beta-PbO [Pbcm], +1% biaxial strain in the (100) plane, other dimensions held by r²SCAN+rVV10 -> lowest zone-center optical phonon frequency (negative if imaginary) 41.75 cm^-1
Sr6Ca2N4Se [R3m] by PBEsol -> lowest zone-center optical phonon frequency (negative if imaginary) 56.83 cm^-1